First-principles data

[r2SCAN's bands fitted to HSE06's (with spin-orbit coupling)] GeSc2Te4 (R-3m, rhombohedral), temperature: 600, bands: hse06, carriers: holes, doping: 19: input bandgap (HSE06+SOC) = 1.10 eV
[r2SCAN's bands fitted to HSE06's (with spin-orbit coupling)] P2S6Tl2 (Immm, orthorhombic): input bandgap (HSE06+SOC) = 2.62 eV
[r2SCAN's bands fitted to HSE06's (with spin-orbit coupling)] RuSeTe (P213, cubic): input bandgap (HSE06+SOC) = 1.09 eV
[r2SCAN's bands fitted to HSE06's (with spin-orbit coupling)] CdSe3Zn2 (Cc, monoclinic): input bandgap (HSE06+SOC) = 1.94 eV